Computed values

## ordered Sr<sub>0.25</sub>Ca<sub>1.75</sub>Ni (P1, No. 1), (100) in-plane biaxial strain of +4.5%, no out-of-plane cell relaxation
HSE12s results
density of electronic states g(E) within roughly 0.4 eV on either side of the Fermi level: 0.626 states/eV per atom

## intermetallic TaTiNbMo<sub>3</sub> (Cm, No. 8)
r2SCAN meta-GGA results
density of electronic states g(E) within roughly 0.4 eV on either side of the Fermi level: 0.944 states/eV per atom
ΔE vs. P2/m order: -0.934 meV atom⁻¹

## Sn<sub>4</sub>SSe<sub>6</sub>Te (P3m1, No. 156)
r²SCAN+SOC results
density of electronic states g(E) within roughly 0.4 eV on either side of the Fermi level: 0.133 states/eV per atom

## ZrNbCu2Sn4 (Cm), at 8 GPa
r²SCAN+rVV10 results
density of electronic states g(E) within roughly 0.4 eV on either side of the Fermi level: 0.289 states/eV per atom

## palladium gold telluride Pd₂AuTe₆ (P3̄1c)
OFR2 results
density of electronic states g(E) within roughly 0.4 eV on either side of the Fermi level: 0.526 states/eV per atom

## intermetallic Sc<sub>6</sub>Ru<sub>3</sub>Pt<sub>2</sub> (Immm, No. 71)
DFT (PBEsol) results
density of electronic states g(E) within roughly 0.4 eV on either side of the Fermi level: 0.490 states/eV per atom

## Sn<sub>2</sub>Au<sub>5</sub>Pd<sub>3</sub>Sr<sub>4</sub>Ge<sub>6</sub> (Fmm2, No. 42)
r2SCAN meta-GGA results
density of electronic states g(E) within roughly 0.4 eV on either side of the Fermi level: 0.410 states/eV per atom

## GaTi<sub>4</sub>C<sub>3</sub> MAX phase
DFT (PBEsol) results
density of electronic states g(E) within roughly 0.4 eV on either side of the Fermi level: 0.263 states/eV per atom

## intermetallic Ta<sub>2</sub>VMn<sub>3</sub> (P6<sub>3</sub>/mmc, No. 194)
DFT (PBEsol) results
density of electronic states g(E) within roughly 0.4 eV on either side of the Fermi level: 1.333 states/eV per atom
spin polarisation in the vicinity of the Fermi level: 9.42 %
highest spin magnetic moment among all atomic sites: 0.530 μ_B

## La<sub>6</sub>PAs<sub>5</sub> (C2/m, No. 12), under +4.5% shear between [001] and [010]
DFT (PBEsol) results
density of electronic states g(E) within roughly 0.4 eV on either side of the Fermi level: 0.182 states/eV per atom
E(ε) − E(0): 7.896 meV atom⁻¹
shearing stress: 1.982 GPa

## MgVGaO4 (Imma)
r²SCAN+rVV10 results
density of electronic states g(E) within roughly 0.4 eV on either side of the Fermi level: 0.268 states/eV per atom
spin polarisation in the vicinity of the Fermi level: 99.98 %
highest spin magnetic moment among all atomic sites: 1.837 μ_B

## pyrochlore Ru<sub>2</sub>Y<sub>2</sub>O<sub>7</sub>
r2SCAN meta-GGA results
remark: doubtful: the average over energy may be far from the value at the Fermi level itself, and can even change the other way
density of electronic states g(E) within roughly 0.4 eV on either side of the Fermi level: 0.241 states/eV per atom

## Cu<sub>2</sub>GeSeTe<sub>2</sub> (Cmc2<sub>1</sub>, No. 36)
DFT (PBEsol) results
density of electronic states g(E) within roughly 0.4 eV on either side of the Fermi level: 0.304 states/eV per atom

## intermetallic Fe<sub>2</sub>Mn (C2/m, No. 12), +3% [010] uniaxial strain, lateral dimensions fixed
DFT (PBEsol) results
density of electronic states g(E) within roughly 0.4 eV on either side of the Fermi level: 1.193 states/eV per atom
highest spin magnetic moment among all atomic sites: 1.529 μ_B
E(ε) − E(0): 10.88 meV atom⁻¹
σ<sub>uniaxial</sub> (tensile > 0): 10.95 GPa

## hafnium zirconium niobium oxide (Hf<sub>2</sub>ZrNbO<sub>8</sub>) (C2/m, No. 12)
DFT (PBEsol) results
density of electronic states g(E) within roughly 0.4 eV on either side of the Fermi level: 0.431 states/eV per atom

## Al<sub>2</sub>Co<sub>2</sub>AuFeTi<sub>2</sub> (P-4m2, No. 115), (001) in-plane biaxial strain of +1.5%, no out-of-plane cell relaxation
r2SCAN meta-GGA results
density of electronic states g(E) within roughly 0.4 eV on either side of the Fermi level: 0.444 states/eV per atom
spin polarisation in the vicinity of the Fermi level: 6.94 %
highest spin magnetic moment among all atomic sites: 1.516 μ_B